First-principles data

HSE06 predicts that H interstitial near the amorphous HfO2/amorphous SiO2 interface (0.5 Å into the amorphous SiO2 from interface 2, bonded to 1 O at charge +1, bonded to 1 Si at charge -1) (remark: one site in one model; the H stays a proton, with its electrons on the stack's own atoms; this method missed its lab check) has a Fermi-contact term A_iso for Hf-177, atom of highest spin density, q = 0 of 95.0 MHz.
HSE06 gives an O vacancy near the interface of HfO2 on SiO2 on Si(001) (1.6 Å into the amorphous HfO2 from interface 2, the first interface of SiO2 with HfO2, at a site bonded to 3 Hf) (remark: one site in one model; this method missed its lab check) a Fermi-contact term A_iso for Hf-177, atom of highest spin density, q = +1 of 346.9 MHz.
HSE06+D3(BJ) predicts that an O vacancy near the interface of an amorphous HfO2 layer on a WSe2 monolayer (5.0 Å into the amorphous HfO2 from interface 2, at a site bonded to 3 Hf) (remark: one site in one model; this method missed its lab check) has a Fermi-contact term A_iso for Hf-177, atom of highest spin density, q = +1 of 114.0 MHz.
HSE06 predicts that vacant O site near the boundary between non-crystalline HfO2 and non-crystalline Al2O3 (0.3 Å into the amorphous Al2O3 from interface 2, at a site bonded to 1 Al + 2 Hf) (remark: one site in one model; this method missed its lab check) has a Fermi-contact term A_iso for Hf-177, atom of highest spin density, q = +1 of 126.5 MHz.
HSE06 predicts that O vacancy decorated with 2 H atoms near the amorphous HfO2/amorphous InGa3Zn2O8 interface (1.0 Å into the amorphous HfO2 from interface 1) (remark: one site in one model; the passivant doesn't stay bonded at the defect; this method missed its lab check) has a Fermi-contact term A_iso for Hf-177, atom of highest spin density, q = +3 of 474.6 MHz.
HSE06+D3(BJ) gives an O vacancy near the interface of an amorphous HfO2 layer on a MoS2 monolayer (4.2 Å into the amorphous HfO2 from interface 1, at a site bonded to 3 Hf) (remark: one site in one model; this method missed its lab check) a Fermi-contact term A_iso for Hf-177, atom of highest spin density, q = +1 of 184.5 MHz.
HSE06+D3(BJ) gives an O vacancy near the interface of an amorphous HfO2 layer on a WS2 monolayer (5.2 Å into the amorphous HfO2 from interface 1, at a site bonded to 4 Hf) (remark: one site in one model; this method missed its lab check) a Fermi-contact term A_iso for Hf-177, atom of highest spin density, q = +1 of 101.1 MHz.
HSE06 gives missing O atom near the interface of a HfO2 film on Si(001) (2.6 Å into the amorphous HfO2 from interface 2, the lower (001) face of Si against HfO2, at a site bonded to 3 Hf) (remark: one site in one model; this method missed its lab check) a Fermi-contact term A_iso for Hf-177, atom of highest spin density, q = +1 of 168.6 MHz.
HSE06 predicts that an O-vacancy defect near the Hf0.5Zr0.5O2(100) (orthorhombic)/SiO2 (amorphous) interface (0.3 Å into the orthorhombic Hf0.5Zr0.5O2 from interface 2, at a site bonded to 1 Hf + 1 Si + 1 Zr) (remark: one site in one model; this method missed its lab check) has a Fermi-contact term A_iso for Hf-177, atom of highest spin density, q = -1 of -5.7 MHz.